Computed values

Mg/Hf co-substituted wurtzite GaN with cation-site fractions of 16.7% Mg and 16.7% Hf, (0001) film at -2% biaxial strain, one quasi-random Ga32Mg8Hf8N48 cell, uniform polarization reversal through the layered hexagonal structure
functional: HSE06 on r2SCAN+rVV10 geometries
remark: not checked against measurements
ΔE_sw (switching barrier): 464.3 meV per formula unit

w-AlN with 6.25% Zr and 2.08% compensating vacancies on the cation sublattice, (0001) film at +1% biaxial strain, one quasi-random Al44Zr3N48 cell, lowest unconstrained path found for polarization reversal in 48 formula units
functional: GGA-PBEsol
remark: not checked against measurements
ΔE_sw (switching barrier): 72.7 meV per formula unit

vacancy-compensated Mg-doped Pca2₁ Hf0.25Zr0.75O2, Mg on 3.12% of cation sites and vacancies on 1.56% of O sites, stress-free, one quasi-random Zr24Hf7MgO63 cell, lowest unconstrained path found for polarization reversal in 32 formula units
functional: GGA-PBEsol
remark: not checked against measurements; its saddle is one of uniform reversal
ΔE_sw (switching barrier): 33.2 meV per formula unit

wurtzite Al0.67Sc0.33N with Zn on 8.33% of the cation sites and O on 8.33% of the anion sites, stress-free, one quasi-random Al28Sc16Zn4N44O4 cell, lowest unconstrained path found for polarization reversal in 48 formula units
functional: r2SCAN+rVV10
remark: not checked against measurements
ΔE_sw (switching barrier): 59.8 meV per formula unit

polar orthorhombic (Pca21) HfO2 with Y on 6.25% of the cation sites and compensating vacancies on 1.56% of the O sites, (001) film at -3% biaxial strain, one quasi-random Hf30Y2O63 cell, uniform polarization reversal with the polar and spacer layers swapping roles
functional: LDA
remark: not checked against measurements
ΔE_sw (switching barrier): 60.2 meV per formula unit
energy offset of the reversed-polarization state from the starting state, without dopant migration: 26.4 meV per formula unit
ferroelectric polarization P_s along c, half of the total reversal 2P_s: 58.5 μC cm⁻²

polar orthorhombic (Pca21) HfO2 with Y on 6.25% of the cation sites and Mo on 3.12% of the cation sites, stress-free, one quasi-random Hf29Y2MoO64 cell, uniform polarization reversal with the polar and spacer layers swapping roles
functional: LDA
remark: not checked against measurements; another path to the same state is lower
ΔE_sw (switching barrier): 125.9 meV per formula unit

polar o-ZrO2 with 12.5% of the cations replaced by Ti, (111) film at -2% biaxial strain, one quasi-random Zr28Ti4O64 cell, uniform polarization reversal with the polar and spacer layers swapping roles
functional: LDA
remark: not checked against measurements
ΔE_sw (switching barrier): 34.2 meV per formula unit
energy offset of the reversed-polarization state from the starting state, without dopant migration: -0.1 meV per formula unit
ferroelectric polarization P_s along c, half of the total reversal 2P_s: 63.4 μC cm⁻²

polar o-phase (Pca21) ZrO2 containing uncompensated O vacancies at a site concentration of 1.56%, (001) film at -2% biaxial strain, Zr32O63 cell, uniform polarization reversal with oxygen crossing the cation planes, through Pbcm
functional: GGA-PBEsol
remark: not checked against measurements
ΔE_sw (switching barrier): 108.8 meV per formula unit
energy offset of the reversed-polarization state from the starting state, without dopant migration: 0.2 meV per formula unit
ferroelectric polarization P_s along c, half of the total reversal 2P_s: 64.1 μC cm⁻²